Bi2Sr2CaCu2O8 in I4/mmm, at 4.5 GPa by r2SCAN (remark: doubtful) => density of states within about 0.4 eV of the Fermi level 0.155 states/eV per atom
In2AsSb in P4mm, started as P4mm by PBE+rVV10L (remark: doubtful) => density of states within about 0.4 eV of the Fermi level 0.360 states/eV per atom
Co3Ni2Si10 in C2/m, uniaxial [010] strain of +1.5% by SCAN => density of states within about 0.4 eV of the Fermi level 0.208 states/eV per atom
ordered Ta0.5Nb0.5WS2Se2 in P-6m2 by PBE => density of states within about 0.4 eV of the Fermi level 0.402 states/eV per atom
MoS8TaW2 in P3m1, uniaxial [1-100] strain of +3% by LDA => density of states within about 0.4 eV of the Fermi level 0.175 states/eV per atom
SnCSe4 in C2/m by PBEsol => density of states within about 0.4 eV of the Fermi level 0.390 states/eV per atom
Fe5MnNi6 in P4/mmm, at the lattice parameters of MnPt5Ni6 by PBEsol => density of states within about 0.4 eV of the Fermi level 0.953 states/eV per atom, spin polarisation near the Fermi level -57.59 %, largest spin moment on one atom 3.503 μB
Se8SnTaTi2 in P2/m, at a pressure of 4 GPa by r2SCAN+D3(BJ) (remark: doubtful) => density of states within about 0.4 eV of the Fermi level 0.294 states/eV per atom
Ru11Ta in R32 by PBEsol+SOC => density of states within about 0.4 eV of the Fermi level 0.941 states/eV per atom
RuCoIrPtSi8 in Pmm2 by PBEsol => density of states within about 0.4 eV of the Fermi level 0.321 states/eV per atom
Mo6S8Sb in R-3 by PBE (remark: doubtful) => density of states within about 0.4 eV of the Fermi level 0.382 states/eV per atom
N6NbZr5 in C2/m by PBE => density of states within about 0.4 eV of the Fermi level 0.358 states/eV per atom